Computed values

[TPSS] Bi2Te3 [#166], two-dimensional structure, 1-layer slab: ionization energy = 5.4 eV; vs observed: Bi2Te3 (R-3m): ionisation energy 5.3 eV (photoemission threshold)
[revPBE+D3] Si2N2O, (110)-oriented film, ≈14 Å thick, N → P substitution at the outermost N sites: ionization energy = 5.7 eV
[PBE+D3(BJ)] 4H-SnS2 [#186], two-dimensional structure, 3L: ionization energy = 6.7 eV; vs observed: SnS2 (P-3m1): ionisation energy 6.44 eV (single crystal, 300 K, slight surface contamination, possible band bending, XPS)
[r2SCAN meta-GGA] HfO2 [#137], (100) slab, thickness t = 7.1 Å: ionization energy = 6.0 eV
[DFT-LDA] GeSb2Se2Te2 [R3m], sheet, 1 layer (remark: doubtful): ionization energy = 5.3 eV
[revPBE] In3Al2GaP3As3 [#8], (010) slab, thickness t = 6.1 Å: ionization energy = 5.1 eV
[DFT (PBE)] ordered Sc0.5Al0.5N [#156], (11-20) slab, thickness t = 8.3 Å: ionization energy = 4.3 eV
[r2SCAN+D4] zinc-blende SiC, (110) slab, H-terminated 9.3 Å slab: ionization energy = 5.3 eV